formula; symmetry; functional; remark; electron band mass [m₀]
CsF2I; P6_3/mmc; r2SCAN meta-GGA; -; 0.92
CdGaInO6Si; R3; WC; -; 0.22
S2SeSr3; P-3m1; rMGGAC; -; 0.41
vacancy-ordered double perovskite Br6Rb2Te; Fm-3m; PBEsol+SOC; -; 0.42
B4PAsSb2; R3m; r2SCAN meta-GGA; -; 0.31
CaMgHgF6; Imm2; GGA-PBEsol; -; 0.57
ScSnIO6; P312; MS1; -; 0.84
ordered SiTe1.5S0.5; Cm; optPBE-vdW; -; 0.57
LuVN2; P63/mmc; HSE06 hybrid DFT; doubtful: the gap is so narrow that the bands may be inverted; 0.39
LaRb2S4Sc; P2/m; GGA-PBEsol; doubtful; 0.67
BrCl2I3Rb6; C2; rev-vdW-DF2; -; 0.36
As4Cl4S3Se; Cm; HSE06+D3(BJ); -; 0.47
Ca5Au2O8; I4/mmm; AM05; -; 0.55
HfRhBi; F-43m; rSCAN; -; 0.19
SbAlF6; R-3; GGA-PBEsol; -; 0.97
BCaLiN2; I-4m2; EV93; -; 0.58
Br6CsInSr; P312; GGA-PBEsol; -; 0.69
AuNa4P2Rb; R-3m; GGA-PBEsol; -; 0.54
Ag2GeTe3; Cmc21; r2SCAN meta-GGA; doubtful: the gap is so narrow that the bands may be inverted; 0.06
Ba2H2S; P-3m1; GGA-PBEsol; -; 0.68
Ba4O3Te; Pm-3m; HSE06 hybrid DFT; -; 0.45
F2HNa3; Immm; GGA-PBEsol; -; 0.71
Sn3Si3N8; R-3m; GGA-PBEsol; -; 0.21
Sb3ScSe3Te3; Pm; rVV10; -; 0.25
S2TeZn3; P3m1; WC; doubtful: the gap is so narrow that the bands may be inverted; 0.10
ordered Sc0.2In0.8N; I-4m2; DFT-LDA; -; 0.09
In2N6Sc3Y; P2/m; rVV10; -; 0.23
Be2Cd2SeTe3; Fmm2; optPBE-vdW; -; 0.13
CdI6Mg2; C2/m; rVV10; -; 0.67
Se5Sn3Te; R3; MGGAC; -; 0.34
BiLaO2S; P3m1; r2SCAN meta-GGA; -; 0.57
HgLi2S2Se2Si; Fmm2; mTASK; -; 0.27